Simulation summary

| Compound | Theory | Remark | Result |
|---|---|---|---|
| R-3m HgIn(01-12) on Fm-3m K2Te(111) | r²SCAN+rVV10 | this method failed a lab check: work of separation | work of separation 0.405 J/m² |
| MgCl2(0001) deposited on Ge2Sb2Te5(0001) | r²SCAN+rVV10 | - | work of separation 0.176 J/m²; shortest distance across 3.72 Å; interface dipole -0.0306 eV |
| LiH(100) deposited on LiCoO2(0001), lattice match 3 | r²SCAN+rVV10 | - | work of separation 0.765 J/m²; shortest distance across 1.74 Å; interface dipole 2.51 eV |
| Fm-3m KCl(100) on F-43m GaSb(100) | r²SCAN+rVV10 | - | work of separation 0.289 J/m²; shortest distance across 2.67 Å; interface dipole -1.46 eV |